Crystal  Functional  Softest optical mode frequency at q = 0 (negative if unstable) [cm-1]  Lattice thermal conductivity at 300 K, averaged over x, y and z [W m-1 K-1]  Lattice thermal conductivity perpendicular to the c axis at 300 K [W m-1 K-1]  κL,c(300 K) [W m-1 K-1]  Average lattice thermal conductivity of the isotopically pure crystal at 300 K [W m-1 K-1]
chalcopyrite SnMgP2  DFT-PBEsol  80.41  14.29  13.77  15.31  14.86